First-principles data

fluorinated monoclinic ZrO2(-111) surface with 18.0 F atoms per nm², recoil ejection of F from the surface, kick along the outward normal to the F atom, which has 1 F-Zr bond to the surface and is outermost, 1.33 nm² cell at 0 K
functional: r²SCAN molecular dynamics
remark: not checked against measurements
outward kinetic energy left to the F once it has escaped (estimated after a recoil of 7.175 eV): 0.10 eV
outward kinetic energy left to the F once it has escaped (estimated after a recoil of 7.57 eV): 0.50 eV
outward kinetic energy left to the F once it has escaped (estimated after a recoil of 9.551 eV): 2.45 eV

rearranged form of amorphous InGaZnO4 with OH, then modified (OH replaced by F: 1.7 per nm²), recoil ejection of F from the surface, kick along the outward normal to the F atom, which has 1 F-In bond to the surface and lies 0.55 Å below the highest atom, 1.16 nm² cell at 0 K
functional: r²SCAN molecular dynamics
remark: not checked against measurements; the fragment may still share charge with the slab where its flight was stopped; a learned potential made the glass
outward kinetic energy left to the F once it has escaped (estimated after a recoil of 5.819 eV): 0.08 eV

clean Mo(100) surface after addition of 15.2 F/nm², recoil ejection of F from the surface, kick along the outward normal to the F atom, which has 2 F-Mo bonds to the surface and is outermost, 0.79 nm² cell at 0 K
functional: r²SCAN molecular dynamics
remark: not checked against measurements
outward kinetic energy left to the F once it has escaped (estimated after a recoil of 4.841 eV): 0.03 eV
outward kinetic energy left to the F once it has escaped (estimated after a recoil of 5.107 eV): 0.26 eV
outward kinetic energy left to the F once it has escaped (estimated after a recoil of 6.866 eV): 2.01 eV